Computed values

N on O's site next to N on O's site in HfO2 (space group Pca21) (charge +3, spin 1/2, on the O site with 3 Hf at a mean 2.10 Å and the O site with 4 Hf at a mean 2.18 Å, about C1 symmetry, nucleus: O with 4 Hf at 2.14 to 2.28 Å, 4.39 Å from the atom with the most spin) was studied in r2SCAN on HSE06 geometries (remark: the electron may be partly the host's own; the sign means little, as η is near 1), where its C_Q(¹⁷O) equals -0.69 MHz.